{"compound": "LiTi2O4", "space_group": "No. 12", "method": "r²SCAN+U", "normalized volume derivative of the magnetic moment, (V/M)(dM/dV)": 1.72, "K [GPa]": 151}
{"compound": "Co5Si", "space_group": "No. 65", "method": "r2SCAN meta-GGA", "normalized volume derivative of the magnetic moment, (V/M)(dM/dV)": 0.61, "K [GPa]": 212}